First-principles data

Compound	Space group	experiment	Method	E_f [eV/atom]
tetragonal LiMnVF₆	P4₂nm	-	DFT (PBEsol)	-2.69
monoclinic GaAl₅	C2/m	-	DFT (PBEsol)	0.00
orthorhombic CaPbHf₂O₆	Amm2	-	SevenNet-l3i5 (machine-learned potential)	-2.95
Na4SiCS6	C2	-	PET-OMat-S+D3(BJ) (machine-learned potential)	-0.81
tetragonal Ca₂HfZrO₆	P4/mmm	-	DFT (LDA)	-3.58
trigonal LuCuCr₃O₈	P3m1	-	PBE+U	-2.25
trigonal Ti₂PbCN₂	P3m1	-	MACE-MPA-0 (machine-learned potential)	-0.60
MnFeCo3Ni3	P4mm	-	DFT (PBE)	-0.03
YSc2Al2N5	R3m	-	DFT (PBEsol)	-1.62
hexagonal HfCo₆Ge₃Si₃	P-6m2	-	DFT (PBEsol)	-0.56
moissanite-6H (silicon carbide)	-	formation enthalpy = -65.2 kJ/mol (6H, 298 K)	rev-vdW-DF2	-0.29
trigonal Pb₂ZnSe₃	P3m1	-	MACE-MPA-0 (machine-learned potential)	-0.48